Relaxed structures from a DFT study of interstitial O near the interface of SiO2 on 4H-SiC(11-20)

They can include metastable forms and reference structures, such as a clean host or a free molecule. Learned potentials proposed many of the starting structures, and made any amorphous part.

A periodic cell (C80H4O57Si106), relaxed in r2SCAN:
247
Lattice="10.6618 0 0 0 10.0772 0 0.455 0.5969 26.1351" pbc="T T T"
C 8.094 2.121 0.517
Si 2.803 0.163 0.612
C 2.825 2.085 0.57
C 6.412 9.528 0.632
Si 8.113 0.221 0.718
Si 4.566 5.198 0.709
C 4.549 7.087 0.652
C 10.048 7.229 0.739
Si 6.34 7.632 0.661
Si 1.018 2.641 0.761
Si 6.323 2.735 0.763
C 0.93 4.537 0.766
C 6.332 4.606 0.806
Si 9.918 5.359 0.774
C 1.084 9.521 0.75
Si 1.174 7.676 0.88
Si 9.018 2.737 2.128
Si 0.125 0.179 2.219
Si 5.446 0.157 2.168
Si 3.695 2.676 2.174
C 3.683 4.559 2.229
C 7.269 7.115 2.217
Si 3.717 7.72 2.244
Si 9.045 7.778 2.231
C 3.672 9.624 2.187
C 9.014 9.666 2.227
C 5.459 2.045 2.251
C 0.118 2.063 2.254
C 9.025 4.628 2.257
Si 1.91 5.169 2.276
Si 7.247 5.231 2.298
C 1.982 7.039 2.362
Si 2.799 0.174 3.74
C 2.793 2.066 3.729
C 8.133 2.095 3.712
C 6.357 9.622 3.725
Si 8.127 0.202 3.756
Si 1.011 2.687 3.785
Si 6.351 2.689 3.775
C 1.016 4.568 3.805
C 6.349 4.579 3.803
Si 4.578 5.206 3.771
Si 9.91 5.219 3.795
C 4.611 7.106 3.769
C 9.915 7.121 3.777
Si 1.036 7.726 3.815
Si 6.379 7.739 3.761
C 1.027 9.615 3.757
Si 0.134 0.174 5.303
Si 5.465 0.173 5.281
C 0.129 2.064 5.315
C 5.464 2.066 5.307
Si 3.686 2.689 5.281
Si 9.018 2.699 5.284
C 3.689 4.58 5.305
C 9.02 4.586 5.319
Si 1.915 5.209 5.325
Si 7.244 5.214 5.326
C 1.923 7.105 5.337
C 7.253 7.11 5.304
Si 3.7 7.73 5.304
Si 9.024 7.74 5.31
C 3.689 9.618 5.282
C 9.014 9.631 5.295
Si 2.801 0.172 6.826
Si 8.129 0.178 6.835
C 2.798 2.067 6.821
C 8.128 2.072 6.829
Si 6.351 2.692 6.846
Si 4.583 5.211 6.843
Si 9.913 5.215 6.849
C 4.586 7.106 6.841
C 9.915 7.112 6.845
Si 6.36 7.733 6.84
C 1.022 9.621 6.845
C 6.353 9.621 6.826
Si 1.02 2.691 6.85
C 1.026 4.579 6.855
C 6.357 4.581 6.856
Si 1.03 7.733 6.859
C 5.463 2.067 8.385
C 10.791 2.069 8.391
Si 3.686 2.69 8.363
Si 9.017 2.695 8.377
C 3.696 4.58 8.377
C 9.026 4.583 8.379
Si 1.921 5.212 8.384
Si 7.251 5.212 8.386
C 1.919 7.108 8.387
C 7.249 7.108 8.377
Si 3.696 7.728 8.382
Si 9.023 7.735 8.379
C 3.687 9.616 8.361
C 9.016 9.624 8.376
Si 5.463 10.249 8.371
Si 10.792 10.254 8.388
C 2.794 2.06 9.888
C 8.126 2.07 9.919
Si 1.02 2.691 9.932
Si 6.351 2.69 9.93
C 1.036 4.58 9.917
C 6.37 4.577 9.923
Si 4.596 5.207 9.914
Si 9.923 5.214 9.908
C 4.59 7.1 9.919
C 9.917 7.11 9.912
Si 1.03 7.739 9.92
Si 6.361 7.73 9.915
C 1.014 9.627 9.935
C 6.349 9.62 9.911
Si 2.797 10.243 9.898
Si 8.125 10.253 9.914
Si 3.681 2.679 11.419
C 3.714 4.562 11.441
C 9.046 4.583 11.441
Si 1.947 5.218 11.435
C 1.931 7.111 11.432
Si 9.032 7.743 11.446
C 3.68 9.604 11.423
C 5.458 2.066 11.474
C 10.779 2.084 11.494
Si 9.011 2.697 11.459
Si 7.268 5.208 11.455
C 7.254 7.105 11.452
Si 3.703 7.716 11.466
C 9.006 9.63 11.455
Si 5.447 10.25 11.45
Si 10.784 10.256 11.49
C 2.741 2.026 12.885
Si 9.969 5.244 12.943
Si 2.759 10.21 12.941
C 8.103 2.063 13.012
Si 1.041 2.749 13.02
Si 6.341 2.679 13.039
C 1.109 4.644 13.002
C 6.412 4.567 13.012
Si 4.631 5.142 12.986
C 4.598 7.033 12.998
C 9.936 7.12 12.974
Si 1.059 7.711 12.995
Si 6.352 7.74 12.981
C 6.315 9.628 12.986
Si 8.093 10.241 12.993
C 0.998 9.613 13.06
Si 3.565 2.568 14.419
Si 9.008 2.78 14.449
C 3.679 9.508 14.384
C 10.755 2.113 14.547
C 3.77 4.469 14.549
C 9.091 4.657 14.476
Si 7.324 5.303 14.494
Si 2.101 5.471 14.455
C 7.289 7.164 14.495
Si 9.03 7.735 14.492
C 9.016 9.586 14.477
C 5.349 2.001 14.55
Si 5.415 10.174 14.562
Si 10.707 10.299 14.562
Si 3.779 7.403 14.669
H 8.495 9.936 15.377
C 2.972 8.923 15.467
H 2.869 2.057 15.615
O 1.073 5.389 15.714
O 9.716 7.022 15.831
O 6.175 9.433 15.823
O 0.432 2.617 15.906
O 5.459 2.643 15.872
O 6.495 4.925 15.85
Si 10.109 5.431 15.87
O 4.912 7.123 15.855
O 8.548 2.414 16.002
Si 5.02 4.25 15.971
Si 6.384 7.803 15.997
O 0.446 9.889 16.126
Si 1.591 8.858 16.55
O 3.118 9.427 16.849
Si 9.81 2.915 16.926
O 9.777 4.538 17.196
O 4.347 4.58 17.391
O 7.078 7.503 17.436
O 1.219 7.645 17.536
O 9.843 2.172 18.332
Si 7.144 8.137 18.934
Si 4.474 4.291 18.967
O 8.532 8.987 19.032
Si 1.543 7.788 19.132
O 5.739 8.941 19.078
O 4 2.796 19.282
O 3.137 7.998 19.29
O 6.018 4.443 19.397
O 0.57 9.02 19.54
O 3.664 10.409 19.631
O 3.569 5.309 19.811
Si 4.31 8.972 19.831
Si 9.329 2.222 19.865
O 7.771 2.593 19.95
O 1.232 6.477 20.022
Si 9.732 9.316 20.086
Si 3.279 1.737 20.239
O 1.687 2.002 20.25
O 7.22 7.122 20.183
O 9.594 0.777 20.498
Si 6.851 3.743 20.594
O 10.164 3.271 20.761
Si 2.396 5.685 20.851
Si 0.974 2.962 21.339
O 7.731 4.873 21.319
O 9.613 8.479 21.442
O 4.562 8.617 21.39
O 1.752 4.365 21.492
Si 7.173 6.353 21.604
O 5.85 3.178 21.704
O 3.698 1.801 21.796
O 3.02 6.575 22.051
O 5.646 6.342 22.156
Si 4.403 7.355 22.386
Si 4.992 2.213 22.651
O 0.983 2.251 22.804
O 8.094 6.971 22.78
Si 8.926 8.349 22.882
O 5.848 0.911 23.014
O 7.909 9.547 23.206
O 8.043 2.023 23.927
O 4.419 7.897 23.904
Si 7.14 0.672 23.952
O 4.548 2.958 24.002
O 10.029 3.756 24.045
O 10.108 8.277 23.986
Si 0.843 3.109 24.169
O 2.209 4 24.337
O 7.585 4.563 24.43
Si 8.627 3.298 24.741
Si 3.635 3.676 25.108
Si 3.961 8.354 25.373
Si 10.296 8.988 25.417
O 6.446 10.505 25.419
O 4.302 5.109 25.525
Si 7.766 5.8 25.496
O 7.449 7.426 25.466
O 0.967 9.957 25.523
O 3.863 9.993 25.47
O 9.146 10.125 25.533
O 0.746 2.444 25.645
H 6.003 2.903 25.734
O 9.377 5.658 25.669
O 2.473 7.745 25.696
H 1.911 5.531 26.031

A periodic cell (C160H8O115Si212, charge +2), relaxed in HSE06:
495
Lattice="10.6618 10.0772 0 -10.6618 10.0772 0 0.455 0.5969 26.1351" pbc="T T T"
C -2.56 12.191 0.545
C 8.102 12.188 0.543
C -4.249 9.52 0.632
C 6.414 9.517 0.625
Si -7.862 10.226 0.631
Si 2.799 10.228 0.635
C -7.834 12.15 0.596
C 2.829 12.151 0.594
Si 4.57 5.186 0.739
C -6.111 7.075 0.669
C 4.551 7.074 0.68
Si -4.319 7.62 0.678
Si 6.343 7.618 0.678
Si -2.547 10.288 0.737
Si 8.116 10.284 0.728
Si 4.572 15.265 0.738
C -0.612 17.296 0.748
Si 1.026 2.634 0.788
C 0.935 4.529 0.796
C -4.326 4.594 0.838
Si -0.739 5.35 0.803
C -0.612 7.218 0.761
C -9.584 9.51 0.758
C 1.078 9.511 0.764
Si 1.026 12.71 0.777
Si -4.333 12.802 0.786
Si 6.33 12.801 0.786
C 0.935 14.605 0.791
C -4.328 14.671 0.839
Si -0.739 15.427 0.8
Si 1.173 7.668 0.908
Si 1.174 17.744 0.899
Si -1.641 2.725 2.147
Si -1.64 12.804 2.148
Si 0.127 0.168 2.23
C -3.39 7.106 2.236
C 7.274 7.105 2.234
Si -1.616 7.77 2.247
C -6.988 9.613 2.204
C 3.674 9.614 2.207
C -1.646 9.656 2.247
C 9.016 9.655 2.24
Si -5.214 10.222 2.174
Si 0.126 10.247 2.234
Si 5.449 10.223 2.169
Si -6.963 12.741 2.193
Si 3.699 12.742 2.192
Si -1.613 17.846 2.24
C 0.12 2.052 2.276
C 3.684 4.547 2.255
C -1.635 4.617 2.283
Si -3.411 5.222 2.322
Si 1.913 5.159 2.299
Si -6.943 7.71 2.256
Si 3.72 7.711 2.262
C -5.201 12.11 2.272
C 0.121 12.13 2.271
C 5.461 12.11 2.271
C 3.685 14.625 2.254
C -1.633 14.695 2.283
Si 1.913 15.236 2.297
Si -3.41 15.3 2.321
C 1.986 7.029 2.388
C 1.985 17.106 2.382
C -4.304 9.614 3.736
C 6.358 9.614 3.733
C -7.868 12.133 3.747
C 2.794 12.134 3.747
C -2.527 12.163 3.731
C 8.134 12.162 3.729
Si 1.014 2.677 3.8
C -4.312 4.569 3.824
C 1.017 4.558 3.827
Si -0.749 5.211 3.813
Si 4.581 5.197 3.787
C -6.048 7.097 3.782
C -0.744 7.112 3.795
C 4.616 7.096 3.785
Si -4.282 7.73 3.771
Si 1.037 7.718 3.83
Si 6.383 7.73 3.77
C -9.633 9.606 3.77
C 1.029 9.607 3.775
Si -7.861 10.241 3.751
Si 2.801 10.243 3.753
Si -2.535 10.271 3.768
Si 8.128 10.27 3.763
Si -4.309 12.757 3.788
Si 1.014 12.755 3.798
Si 6.352 12.757 3.788
C -4.311 14.647 3.824
C 1.018 14.636 3.828
Si -0.748 15.289 3.813
Si 4.579 15.274 3.787
C -0.743 17.189 3.79
Si 1.038 17.794 3.828
Si 0.135 0.165 5.307
C 0.128 2.055 5.33
Si -1.644 2.69 5.292
C -1.642 4.577 5.337
C 3.69 4.571 5.322
Si -3.417 5.206 5.338
Si 1.917 5.201 5.337
C -3.405 7.102 5.317
C 7.259 7.102 5.316
Si -6.96 7.721 5.309
Si -1.637 7.732 5.318
Si 3.703 7.722 5.307
C -6.971 9.61 5.296
C -1.646 9.623 5.309
C 3.691 9.611 5.297
C 9.016 9.623 5.305
Si -5.197 10.242 5.287
Si 0.133 10.245 5.311
Si 5.465 10.243 5.284
C -5.197 12.135 5.322
C 0.129 12.134 5.333
C 5.463 12.134 5.321
Si -6.975 12.757 5.29
Si -1.643 12.769 5.294
Si 3.686 12.759 5.291
C 3.689 14.648 5.324
C -1.64 14.656 5.339
Si -3.414 15.284 5.337
Si 1.916 15.278 5.341
Si -1.634 17.809 5.317
C 1.927 7.097 5.354
C 1.926 17.173 5.354
Si 4.585 5.204 6.847
C -6.073 7.099 6.845
C 4.592 7.099 6.842
Si -4.301 7.727 6.841
Si 6.365 7.727 6.839
C -4.307 9.615 6.836
C 6.354 9.614 6.833
Si -7.861 10.242 6.833
Si -2.533 10.25 6.839
Si 2.8 10.245 6.831
Si 8.13 10.249 6.837
C -7.865 12.136 6.834
C -2.533 12.143 6.843
C 2.797 12.138 6.836
C 8.126 12.142 6.839
Si 1.02 2.683 6.856
C -4.307 4.574 6.87
C 1.025 4.572 6.87
Si -0.749 5.208 6.856
C -0.743 7.104 6.857
Si 1.031 7.727 6.862
C -9.638 9.613 6.851
C 1.023 9.615 6.859
Si -4.309 12.762 6.852
Si 1.02 12.763 6.861
Si 6.351 12.763 6.85
C 1.026 14.65 6.877
C -4.304 14.652 6.87
Si -0.747 15.286 6.861
Si 4.581 15.282 6.852
C -0.742 17.182 6.858
Si 1.033 17.802 6.868
C 0.127 2.063 8.399
Si -1.647 2.688 8.376
C -1.64 4.577 8.39
C 3.694 4.572 8.385
Si -3.414 5.208 8.39
Si 1.921 5.204 8.386
C -3.408 7.103 8.382
C 1.927 7.101 8.394
C 7.257 7.103 8.38
Si -6.963 7.723 8.372
Si -1.638 7.729 8.377
Si 3.701 7.725 8.361
C -6.973 9.612 8.376
C -1.644 9.617 8.384
C 3.688 9.612 8.375
C 9.017 9.618 8.38
Si -5.198 10.245 8.372
Si 5.464 10.248 8.367
Si 0.128 10.252 8.389
C -5.199 12.139 8.394
C 0.129 12.142 8.411
C 5.46 12.14 8.393
Si -6.976 12.759 8.364
Si -1.645 12.768 8.381
Si 3.685 12.764 8.366
C -1.636 14.655 8.395
C 3.693 14.651 8.393
Si -3.409 15.285 8.389
Si 1.919 15.283 8.402
C 1.924 17.178 8.403
Si -1.631 17.806 8.383
Si 0.132 20.323 8.382
Si 1.016 2.682 9.93
C -4.299 4.577 9.934
C 1.03 4.573 9.926
Si -0.744 5.206 9.906
Si 4.595 5.201 9.905
C -6.065 7.097 9.902
C -0.734 7.103 9.916
C 4.6 7.096 9.891
Si -4.293 7.728 9.907
Si 1.03 7.731 9.9
Si 6.375 7.729 9.903
C -9.645 9.621 9.927
C -4.31 9.618 9.918
C 1.018 9.62 9.947
C 6.349 9.618 9.913
Si -7.867 10.24 9.907
Si -2.536 10.249 9.91
Si 2.793 10.249 9.896
Si 8.128 10.249 9.908
C -7.872 12.135 9.896
C -2.536 12.142 9.927
C 2.79 12.135 9.901
C 8.12 12.143 9.922
Si -4.313 12.764 9.928
Si 1.017 12.766 9.945
Si 6.348 12.768 9.925
C -4.295 14.653 9.932
C 1.032 14.652 9.948
Si -0.741 15.287 9.919
Si 4.587 15.282 9.92
C -0.737 17.182 9.924
Si 1.036 17.807 9.928
C -1.625 4.579 11.445
C 3.702 4.567 11.446
Si 1.937 5.195 11.433
C -3.372 7.105 11.443
C 1.937 7.101 11.436
C 7.28 7.107 11.442
Si -6.955 7.715 11.423
Si -1.612 7.736 11.437
Si 3.713 7.718 11.392
C -6.98 9.604 11.45
C 3.68 9.603 11.443
C 9.011 9.626 11.449
Si -5.217 10.252 11.445
Si 5.454 10.262 11.436
Si -6.987 12.752 11.416
Si 3.675 12.763 11.419
C 0.11 2.076 11.491
Si -1.658 2.69 11.452
Si -3.404 5.209 11.456
C -1.648 9.62 11.458
Si 0.116 10.253 11.48
C -5.214 12.146 11.474
C 0.117 12.148 11.522
C 5.449 12.148 11.476
Si -1.658 12.77 11.459
C 3.698 14.641 11.463
C -1.622 14.657 11.457
Si -3.397 15.286 11.454
Si 1.931 15.294 11.473
C 1.93 17.186 11.463
Si -1.606 17.816 11.456
Si 0.126 20.331 11.46
Si -0.718 5.219 12.947
C -6.007 7.042 12.896
C 4.641 7.059 12.893
Si -4.277 7.744 12.946
Si 1.041 7.733 12.908
Si 6.396 7.753 12.943
Si 2.755 10.241 12.929
C -7.922 12.112 12.898
C 2.736 12.103 12.908
Si 1.017 2.695 13.023
C -4.276 4.577 13.016
C 1.078 4.605 13.003
Si 4.611 5.157 12.973
C -0.687 7.104 13.004
C -4.353 9.635 12.982
C 6.321 9.639 12.972
Si -7.891 10.227 12.978
Si -2.583 10.237 12.975
Si 8.104 10.24 12.976
C -2.578 12.132 12.995
C 8.093 12.138 13.002
Si -4.332 12.767 13.024
Si 6.339 12.776 13.022
C -4.281 14.656 13.012
C 1.083 14.709 13.05
Si 4.602 15.245 12.998
Si -0.715 15.319 12.969
C -0.714 17.201 13.01
Si 1.075 17.829 13.011
C 1 19.706 13.004
C 1.019 9.581 13.093
Si 1.015 12.821 13.052
O 2.206 7.012 14.23
Si -1.665 2.751 14.445
Si -6.796 7.692 14.394
Si 3.826 7.652 14.364
Si -7.086 12.657 14.416
Si 3.574 12.7 14.414
Si -1.697 12.837 14.44
C -1.604 4.639 14.475
Si 2.02 5.218 14.484
Si -3.373 5.31 14.492
C -3.396 7.169 14.494
C 7.235 7.177 14.506
Si -1.65 7.717 14.51
C -6.943 9.535 14.481
C 3.73 9.548 14.455
C -1.676 9.565 14.46
C 8.987 9.575 14.468
Si 5.496 10.248 14.538
Si 10.705 10.229 14.508
Si -0.011 10.285 14.544
C 5.355 12.129 14.547
C -1.64 14.71 14.48
Si -3.388 15.393 14.492
C 2.083 17.299 14.53
Si -1.651 17.795 14.532
C 0.078 2.059 14.57
C 3.735 4.507 14.561
Si -5.213 10.226 14.571
C -5.299 12.129 14.555
C 0.056 12.165 14.575
C 3.727 14.585 14.582
Si 1.99 15.423 14.597
H -2.196 9.924 15.355
H 8.5 9.961 15.372
C 2.978 9.472 15.623
H -7.776 12.187 15.631
H 2.878 12.192 15.61
O 1.025 5.28 15.735
O -5.892 7.278 15.727
O 4.656 7.307 15.727
O -4.225 5.005 15.85
O -0.941 6.991 15.836
O -7.599 9.495 15.786
O -4.451 9.478 15.821
O 6.147 9.458 15.816
O -5.172 12.786 15.845
O 5.475 12.764 15.844
O -4.273 15.135 15.847
O 0.95 15.17 15.818
O 0.398 2.538 15.921
Si -0.609 5.388 15.879
Si -0.654 15.415 15.915
O -0.989 17.019 15.858
O 0.568 19.559 15.857
Si -4.36 7.834 15.974
Si 6.253 7.814 15.971
O -2.191 12.424 15.964
O 8.518 12.469 15.988
O 0.344 12.572 15.952
Si -5.683 14.355 15.993
Si 4.993 14.358 15.987
Si 1.792 18.502 15.963
O 0.366 9.816 16.107
Si 1.604 8.993 16.617
O 3.039 9.999 16.812
Si -0.89 2.874 16.929
Si -0.962 12.909 16.938
O -0.938 4.498 17.192
O -1.066 14.523 17.213
O 1.668 17.711 17.349
O 4.311 4.604 17.407
O -3.697 7.501 17.417
O 6.842 7.492 17.437
O 4.349 14.654 17.417
O 1.46 7.702 17.506
O -0.855 2.151 18.33
O -0.918 12.162 18.332
Si -3.507 8.115 18.923
Si 7.087 8.124 18.934
O -2.074 8.892 18.992
O 8.529 8.865 18.966
Si -6.187 14.38 18.987
Si 4.518 14.35 18.991
Si 1.682 17.901 18.954
O -4.834 9.011 19.131
Si 1.636 7.798 19.155
O 5.766 9.042 19.155
O 3.217 8.05 19.279
O -7.418 8.096 19.262
O -6.781 12.941 19.299
O 4.031 12.858 19.29
O 0.548 19.003 19.307
O -4.629 14.432 19.363
O 6.071 14.463 19.383
O 0.589 8.984 19.476
O -6.871 10.482 19.616
O 3.641 10.423 19.712
O 3.654 5.376 19.845
O 1.349 16.583 19.837
Si -1.331 2.154 19.876
Si -6.267 9.038 19.872
Si 4.347 9.02 19.921
Si -1.36 12.244 19.888
O 3.651 15.375 19.851
O 1.307 6.476 19.997
O -2.913 12.607 20.03
O 7.783 12.618 20.016
Si -0.895 19.295 19.98
O -3.447 7.081 20.148
Si -0.908 9.261 20.072
O 7.127 7.088 20.156
O 1.684 1.904 20.309
Si -7.376 11.823 20.272
Si 3.292 11.853 20.288
O 1.71 12.142 20.262
O 9.606 10.753 20.399
O -1.058 10.794 20.484
Si -3.817 13.799 20.614
Si 6.877 13.798 20.622
O -0.514 13.318 20.731
O -0.488 3.186 20.777
Si 2.416 15.811 20.791
Si 2.438 5.665 20.863
O -2.926 4.876 21.33
Si 0.964 13.103 21.327
O -2.944 14.956 21.299
Si 0.986 2.916 21.358
O 1.775 4.325 21.422
O -0.995 8.448 21.441
O -6.067 8.67 21.427
O 1.689 14.535 21.437
O -0.971 18.521 21.384
O 4.556 8.61 21.457
Si -3.497 6.356 21.595
Si -3.503 16.432 21.599
O -4.837 13.294 21.73
O 5.86 13.272 21.731
O -6.943 11.882 21.82
O 3.715 11.916 21.837
O 3.01 16.717 21.994
O -5.023 6.369 22.14
O 3.019 6.554 22.081
O 5.651 6.338 22.194
Si 4.401 7.332 22.436
Si -6.263 7.381 22.386
Si -5.656 12.3 22.682
Si 5.021 12.301 22.688
O -2.555 17.089 22.722
O 1.003 2.263 22.84
O -2.578 7.001 22.754
O 0.994 12.403 22.792
Si -1.685 18.445 22.825
Si -1.714 8.354 22.877
O -4.769 11.018 23.029
O 5.885 11 23.024
O -2.709 9.572 23.192
O 7.973 9.58 23.155
O -6.266 7.881 23.915
O 4.406 7.869 23.947
O -0.549 8.273 23.999
Si 7.183 10.739 23.954
Si -3.484 10.754 23.969
O -2.582 12.102 23.965
O 8.068 12.099 23.962
O -6.116 13.023 24.035
O 4.571 13.026 24.044
O -0.536 18.368 23.968
O -0.622 3.757 24.078
O -0.62 13.849 24.083
Si 0.852 3.116 24.203
Si 0.859 13.212 24.184
O 2.215 4.005 24.37
O 2.231 14.086 24.361
O -3.067 4.554 24.467
O -3.068 14.633 24.465
Si -2.02 3.296 24.776
Si -2.015 13.38 24.78
Si 3.639 3.668 25.14
Si 3.648 13.746 25.138
Si -6.704 8.342 25.39
Si 3.958 8.342 25.411
Si -0.364 8.976 25.435
O -4.189 10.489 25.427
O 6.477 10.467 25.412
Si -0.361 19.053 25.415
Si -2.89 5.785 25.534
O -3.21 7.406 25.492
O 7.445 7.405 25.488
O -6.792 9.978 25.496
O 3.869 9.978 25.503
O 9.146 10.106 25.545
Si -2.894 15.863 25.534
O 4.309 5.095 25.559
O 0.964 9.946 25.558
O -1.515 10.108 25.557
O 0.767 12.523 25.65
O 4.313 15.174 25.559
O 0.965 20.026 25.552
O 0.756 2.443 25.672
O -1.282 5.641 25.706
O 2.471 7.737 25.729
O -1.287 15.718 25.707
O 2.472 17.814 25.719
H -4.652 12.968 25.756
H 6.012 12.962 25.757
H 1.914 5.524 26.059
H 1.915 15.601 26.056
